Calculations on SrNiRuGe2 (No. 119) with PBEsol yield a mean atomic volume of 17.9 Å3/atom.
With r²SCAN, we obtain for MgAgHf2Zr2Pd2 (P4mm) (2 + 2 superlattice) a mean atomic volume of 19.4 Å3/atom.
Calculations on CuNi (P-6m2) (1 + 1 superlattice) with LDA yield an electronic density of states near the Fermi level (within about 0.4 eV) of 1.104 states/eV per atom.
With PBEsol, we obtain for CsRb2Au3As2 (No. 166) a mean atomic volume of 29.7 Å3/atom.
With r²SCAN, we obtain for MoCo2Al3 (No. 123) an electronic density of states near the Fermi level (within about 0.4 eV) of 0.615 states/eV per atom.
Calculations on ScAlTe2 (No. 187) (2 + 2 superlattice) with PBEsol yield a vt (polycrystal) of 2.434 km s⁻¹ and a ΘD (elastic) of 273.5 K.
Calculations on LaYMnRh2 (Pmmm) (1 + 1 superlattice) with r²SCAN yield an electronic density of states near the Fermi level (within about 0.4 eV) of 0.670 states/eV per atom, a DOS spin polarization near EF of -16.58 % and a max. atomic spin moment ms of 4.027 μ_B.
With PET-OMat-S (machine-learned potential), we obtain for SrEu2Bi2 (No. 164) an elastic tensor component C44 of 16.05 GPa, a max. Γ phonon freq. (computed cell) of 94.36 cm-1, a Voigt-Reuss-Hill Poisson ratio ν_VRH of 0.297, a speed of sound (longitudinal, polycrystalline) of 2.627 km s⁻¹, a vt (polycrystal) of 1.411 km s⁻¹ and a ΘD (elastic) of 137.8 K.
Calculations on ordered Zr1.5Ti1.5Sn (No. 164) (2 + 2 superlattice) with PBEsol yield a ΔHf of -0.36 eV/atom.
Calculations on Mg2Cd2SSe3 (Cm) with r²SCAN yield a ΔHf of -1.14 eV/atom.
Calculations on MoTeSeF (P2/m) (1 + 1 superlattice) with PBEsol+DMFT yield a largest persistent d-electron local moment in the paramagnet of 0.161 μ_B, a largest instantaneous d-shell magnetic moment of 1.809 μ_B and a quasiparticle mass enhancement 1/Z of 1.115.
Calculations on LaScAl4 (No. 216) (1 + 1 superlattice) with SevenNet-0 (machine-learned potential) yield a mean atomic volume of 20.5 Å3/atom.
With r²SCAN, we obtain for chalcopyrite CuGaTe2 (No. 122) a me* of 0.07 m₀.
With HSE06, we obtain for La4MgAgPb2 (P4/mmm) (3 + 3 superlattice) a ΔHf of -0.51 eV/atom.
As measured, BaC2 (I4/mmm) has a formation enthalpy of -74.057 kJ/mol (298 K). Calculations on BaC2 (No. 12) with PET-OMat-S+D3(BJ) (machine-learned potential) yield a ΔHf of 0.04 eV/atom.
With PBEsol+DMFT, we obtain for NbMo2Co3 (P-6m2) a largest persistent d-electron local moment in the paramagnet of 0.381 μ_B, a largest instantaneous d-shell magnetic moment of 1.765 μ_B and a quasiparticle mass enhancement 1/Z of 1.569.